Computed values

formula; symmetry; case; theory; remark; result
hydrogen-terminated Ge(001)-2×1 surface; -; reaction GaCH3(g) + H* → GaH(CH3)* (insertion in a surface bond) at a surface Ge atom, 2.56 nm² supercell; rev-vdW-DF2//r2SCAN+rVV10; not checked against measurements; "adsorption energy before reaction (negative if bound) -0.53 eV; reaction energy (from the separated reactants to the product) -1.21 eV"
cleavage of the Ta–O bond by H₃PO₄ in water for the TaO(OH)₂-OTaO(OH)₂ cluster model of Ta₂O₅; -; no further explicit waters, etchant at 1 mol/L, a path on which the metal first binds the new group; ωB97M-V/C-PCM//B3LYP-D4; "this method missed its lab check; the change with temperature is unreliable; the metal has fewer neighbors than in many solids, so may react far more easily than its film; the metal may hold too few waters; ωB97M-V's barriers on metals are below measured ones; forms with a further bridge, which can be much lower, were left out"; "log10 of the Eyring rate per bond in s⁻¹ (80 °C, 1 mol/L of etchant) -0.3; log10 of the Eyring rate per bond in s⁻¹ (160 °C, 1 mol/L of etchant) 2.0"
amorphous phase of In-Ga-Zn-O with 3:2:1 cation stoichiometry; -; "O atom (bonded to 3 In and 1 Ga; 2.57 Å from the defect) at an O vacancy with one H 6.8 Å away (charge +1; as H on metal; the missing O was bonded to 2 In, 1 Ga and 1 Zn; the metals nearest to the vacant site are Zn at 1.9 Å, In at 1.9 Å, Ga at 2.3 Å, In at 2.5 Å and In at 3.4 Å)"; r²SCAN; "not checked against measurements; a learned potential made the glass; includes a lasting rearrangement of the glass; without the cell's charged background, about 0.2 eV higher per unit of positive charge; with the core hole its sign may differ"; "initial-state O 1s binding-energy shift (relative to its element's mean in the defect-free film) 0.54 eV; initial-state O 1s binding-energy shift (relative to the same atom without the defect) 0.21 eV"
reaction [Bi(C₂H₈N₂)(H₂O)₅]³⁺ ⇌ [Bi(C₂H₈N₂)(OH)(H₂O)₄]²⁺ + H⁺ in aqueous solution; -; ligand, in any protonation state: ethylenediamine; PBE0-D3(BJ)/SMD//B3LYP-D4 with no outer waters and a literature proton hydration energy; "the same calculation in ωB97M-V/SMD missed its lab check; the method's mean absolute error on like measurements is 4.1 log units"; pKa at 25 °C 0.6
purple plague (AuAl₂); No. 225; hafnium diffusion by exchange with a vacancy, on the Al sublattice, in a pair with one Al vacancy; r²SCAN; this method missed its lab check; activation energy of diffusion at a fixed vacancy concentration 0.98 eV
a free-standing (111) film of 10 cation layers cut from polar orthorhombic (Pca21) ZrO2; -; polar axis c, with 4 H2O taken up on each face and 1 × (H⁺ taken off on the positive face and H⁺ added on the negative face) per 46 Å² cell; r2SCAN on r2SCAN+rVV10 geometries; "not checked against measurements; the bare film is only metastable"; energy change from the bare film (per cell, taking up H2O, negative if favorable) -10.432 eV
oxygen vacancy with incorporated sulfur near the interface between amorphous HfO₂ and the amorphous In₂O₃ beneath it; -; within non-crystalline HfO₂, 0.0 Å from interface no. 1; r²SCAN; "one site in one model; a lower state of another sort isn't counted; a lower structure may be missing; the defect moves or rebonds away from this site; includes a wider rearrangement of the stack; an unsure charge correction; its depth differs with its charge; not checked against measurements"; "binding energy (positive if bound) relative to a free S atom (Fermi level at the VBM of amorphous In2O3) 6.08 eV; binding energy (positive if bound) relative to a free S atom (Fermi level at mid-gap of amorphous In2O3) 3.83 eV"
Ta(OH)F₄ + H₂O → Ta(OH)₂F₃ + HF (gas-phase protonolysis); -; -; CCSD(T)//ωB97X-D3(BJ); "the same calculation in ωB97M-V missed its lab check on activation energies; the saddle lies below the separated products; its basis overbinds saddles with such heavy atoms, so the barrier is probably too low"; activation enthalpy at 298 K (from separated reactants, singlet path) 8.5 kJ/mol